Simulation summary

When ThSi2 (P6/mmm) is measured, the formation enthalpy is -174.1 kJ/mol (hexagonal, 298 K). Calculations on β-thorium disilicide with PET-OMATPES (a learned potential that was trained on r2SCAN), at its own relaxed structure and not DFT's yield a formation enthalpy of -0.62 eV per atom.
With r2SCAN+D4, we obtain for Ag5 Cs1 Te3 [#136] a formation enthalpy of -0.35 eV per atom.
With r2SCAN+rVV10, we obtain for lanthanum nickel carbide [#38] a formation enthalpy of -0.36 eV per atom.
Experimentally, SnCl2 (Pnma) has a formation enthalpy of -81.1 kcal/mol (291 K). Calculations on PbCl2-type stannous chloride with r2SCAN+rVV10, corrected for spin-orbit coupling yield a formation enthalpy of -1.21 eV per atom.